{"formula": "amorphous InGaZnO4", "case": "In atom (bonded to 6 O; 2.85 Å from the defect) at interstitial H (charge -1; as a hydroxyl; nearest metals Ga at 2.6 Å, Zn at 2.6 Å, Zn at 2.8 Å, In at 2.9 Å and In at 3.1 Å)", "xc": "HSE06 on r2SCAN geometries", "remark": "such values missed their lab check, which had only other elements; a learned potential made the glass; metals trap two of the electrons, and in HSE06 such forms are almost never as stable as charge +1", "C_Q (e²qQ/h) of ¹¹⁵In [MHz]": 171}
{"formula": "amorphous In-Ga-Zn oxide (In:Ga:Zn = 5:1:6)", "case": "In atom (bonded to 6 O at 2.06 to 2.33 Å), defect-free, quenched sample 1", "xc": "r²SCAN", "remark": "such values missed their lab check, which had only other elements; a learned potential made the glass", "C_Q (e²qQ/h) of ¹¹⁵In [MHz]": -179, "EFG asymmetry parameter η": 0.52}
{"formula": "a-InGaZnO (In:Ga:Zn = 2:1:1)", "case": "In atom (bonded to 5 O; 3.67 Å from the defect) at an O vacancy holding two H (charge +2; as one H on metal and a hydroxyl; the missing O was bonded to 2 In and 2 Zn; nearest metals Zn at 1.9 Å, In at 2.2 Å, In at 2.2 Å, Zn at 2.6 Å and Zn at 3.5 Å)", "xc": "HSE06 on r2SCAN geometries", "remark": "such values missed their lab check, which had only other elements; a learned potential made the glass", "C_Q (e²qQ/h) of ¹¹⁵In [MHz]": 192}
{"formula": "a-InGaZnO (In:Ga:Zn = 2:2:1)", "case": "In atom (bonded to 6 O; 2.82 Å from the defect) at interstitial H (charge -1; as a hydroxyl; nearest metals Zn at 2.5 Å, Ga at 2.5 Å, In at 2.8 Å, Zn at 2.8 Å and In at 3.0 Å)", "xc": "r²SCAN", "remark": "such values missed their lab check, which had only other elements; a learned potential made the glass; metals trap two of the electrons, and in HSE06 such forms are almost never as stable as charge +1", "C_Q (e²qQ/h) of ¹¹⁵In [MHz]": 201, "EFG asymmetry parameter η": 0.43}
{"formula": "amorphous In2O3", "case": "In atom (bonded to 5 O; 2.66 Å from the defect) at an O vacancy (charge 0; the missing O was bonded to 4 In; nearest metals In at 2.0 Å, In at 2.0 Å, In at 2.4 Å, In at 2.7 Å and In at 4.0 Å)", "xc": "r²SCAN", "remark": "such values missed their lab check, which had only other elements; a learned potential made the glass; it may ionize in a larger cell; the sign means little, as η is near 1", "C_Q (e²qQ/h) of ¹¹⁵In [MHz]": -194, "EFG asymmetry parameter η": 0.91}
{"formula": "amorphous In-Ga-Zn oxide (In:Ga:Zn = 4:1:1)", "case": "In atom (bonded to 5 O at 2.03 to 2.41 Å), defect-free, quenched sample 3", "xc": "LAK on r2SCAN geometries", "remark": "such values missed their lab check, which had only other elements; a learned potential made the glass", "C_Q (e²qQ/h) of ¹¹⁵In [MHz]": -324}
{"formula": "a-InGaZnO (In:Ga:Zn = 10:1:1)", "case": "In atom (bonded to 6 O at 2.05 to 2.27 Å), quenched sample no. 2, free of defects", "xc": "LAK on r2SCAN geometries", "remark": "such values missed their lab check, which had only other elements; a learned potential made the glass", "C_Q (e²qQ/h) of ¹¹⁵In [MHz]": 105}
{"formula": "a-InGaZnO (In:Ga:Zn = 1:1:4)", "case": "In atom (bonded to 5 O; 3.00 Å from the defect) at interstitial H (charge +1; as a hydroxyl; nearest metals Zn at 2.4 Å, Ga at 2.5 Å, Zn at 2.7 Å, Zn at 2.7 Å and Zn at 2.7 Å)", "xc": "HSE06 on r2SCAN geometries", "remark": "such values missed their lab check, which had only other elements; a learned potential made the glass; includes a lasting rearrangement of the glass", "C_Q (e²qQ/h) of ¹¹⁵In [MHz]": -204}
{"formula": "amorphous In-Ga-Zn oxide (In:Ga:Zn = 4:2:3)", "case": "In atom (bonded to 5 O at 2.11 to 2.19 Å), defect-free, quenched sample 5", "xc": "r²SCAN", "remark": "such values missed their lab check, which had only other elements; a learned potential made the glass", "C_Q (e²qQ/h) of ¹¹⁵In [MHz]": 194, "EFG asymmetry parameter η": 0.63}
{"formula": "amorphous In-Ga-O with In:Ga = 1:2", "case": "In atom (bonded to 6 O; to 5 O without the defect; 2.66 Å from the defect) at interstitial H (charge +1; as a hydroxyl; nearest metals Ga at 2.5 Å, Ga at 2.6 Å, In at 2.7 Å, Ga at 2.7 Å and In at 2.9 Å)", "xc": "LAK on r2SCAN geometries", "remark": "such values missed their lab check, which had only other elements; a learned potential made the glass; includes a lasting rearrangement of the glass", "C_Q (e²qQ/h) of ¹¹⁵In [MHz]": 256}
{"formula": "amorphous In-Zn-O with In:Zn = 5:1", "case": "In atom (bonded to 4 O; to 5 O without the defect; 2.68 Å from the defect) at an O vacancy (charge 0; the missing O was bonded to 4 In; nearest metals In at 2.1 Å, In at 2.2 Å, In at 2.6 Å, In at 2.7 Å and Zn at 3.3 Å)", "xc": "HSE06 on r2SCAN geometries", "remark": "such values missed their lab check, which had only other elements; a learned potential made the glass; the structure isn't a minimum in HSE06", "C_Q (e²qQ/h) of ¹¹⁵In [MHz]": 326}
{"formula": "amorphous In-Zn-O with In:Zn = 1:1", "case": "In atom (bonded to 6 O at 2.11 to 2.38 Å), quenched sample no. 3, free of defects", "xc": "r²SCAN", "remark": "such values missed their lab check, which had only other elements; a learned potential made the glass", "C_Q (e²qQ/h) of ¹¹⁵In [MHz]": -161, "EFG asymmetry parameter η": 0.22}
{"formula": "a-InGaZnO (In:Ga:Zn = 3:1:1)", "case": "In atom (bonded to 6 O; to 5 O without the defect; 2.65 Å from the defect) at interstitial H (charge -1; as a hydroxyl; nearest metals Zn at 2.5 Å, Ga at 2.5 Å, Zn at 2.5 Å, In at 2.6 Å and In at 2.8 Å)", "xc": "LAK on r2SCAN geometries", "remark": "such values missed their lab check, which had only other elements; a learned potential made the glass; it may ionize in a larger cell; metals trap two of the electrons, and in HSE06 such forms are almost never as stable as charge +1; includes a lasting rearrangement of the glass; the sign means little, as η is near 1", "C_Q (e²qQ/h) of ¹¹⁵In [MHz]": -188}
{"formula": "amorphous In-Ga-Zn oxide (In:Ga:Zn = 2:1:2)", "case": "In atom (bonded to 5 O; to 6 O without the defect; 2.58 Å from the defect) at an O vacancy holding one H (charge +1; as H on metal; the missing O was bonded to 3 In; nearest metals In at 2.1 Å, In at 2.1 Å, In at 2.6 Å, In at 3.3 Å and Zn at 3.5 Å)", "xc": "LAK on r2SCAN geometries", "remark": "such values missed their lab check, which had only other elements; a learned potential made the glass", "C_Q (e²qQ/h) of ¹¹⁵In [MHz]": -305}
{"formula": "a-InGaZnO (In:Ga:Zn = 3:1:2)", "case": "In atom (bonded to 6 O; 2.43 Å from the defect) at interstitial H (charge -1; as a hydroxyl; nearest metals In at 2.3 Å, In at 2.4 Å, In at 2.4 Å, In at 2.8 Å and In at 2.9 Å)", "xc": "HSE06 on r2SCAN geometries", "remark": "such values missed their lab check, which had only other elements; a learned potential made the glass; it may ionize in a larger cell; metals trap two of the electrons, and in HSE06 such forms are almost never as stable as charge +1", "C_Q (e²qQ/h) of ¹¹⁵In [MHz]": -232}
{"formula": "a-InGaZnO (In:Ga:Zn = 1:3:2)", "case": "In atom (bonded to 5 O; 3.97 Å from the defect) at an O vacancy (charge +2; the missing O was bonded to 3 Ga; nearest metals Ga at 1.9 Å, Ga at 1.9 Å, Ga at 2.4 Å, Zn at 2.7 Å and Zn at 3.1 Å)", "xc": "r²SCAN", "remark": "such values missed their lab check, which had only other elements; a learned potential made the glass", "C_Q (e²qQ/h) of ¹¹⁵In [MHz]": -136, "EFG asymmetry parameter η": 0.81}